{"formula": "CdZn4S5", "sg": "P3m1", "xc": "r2SCAN+rVV10", "volume [Å³ per atom]": 20.4}
{"formula": "HfZrN", "sg": "P3̄m1, No. 164", "xc": "DFT-r2SCAN", "volume [Å³ per atom]": 15.9}
{"formula": "SrPd₆Ga₄", "sg": "P6̄m2, No. 187", "xc": "DFT-r2SCAN", "volume [Å³ per atom]": 16.7}
{"formula": "Ag16Zn8MoSi7O32", "sg": "P1", "xc": "DFT-r2SCAN", "volume [Å³ per atom]": 13.3}